- Al3B5N8 (Pmm2), at 3 GPa: DFT (LDA) (remark: doubtful) orientationally averaged effective hole mass (harmonic average) 1.236 m0
- CSi3 (P-4m2, #115), under 6 GPa: GFN1-xTB (tight binding) volume 15.4 Å3/atom
- MoRe (R-3m): DFT-PBE formation enthalpy 0.21 eV atom⁻¹
- GaYN2 (P3m1, #156): DFT (r2SCAN) formation enthalpy -0.99 eV atom⁻¹
- SnGeSi6 (P-42m, #111): DFT-PBE min. optical phonon freq. at Γ (imag. as negative) 83.87 1/cm
- BaSrSnTiO6 (Pmm2): HSEsol calculated band-gap energy 4.30 eV
- Al2O3 (R3m), -3% biaxial strain in the (0001) plane, other dimensions held: DFT-PBE electron effective mass 0.39 m0
- NiCoRu2Si8 (R3m, #160): MACE-MPA-0 (machine-learned potential) bulk modulus B0 166 GPa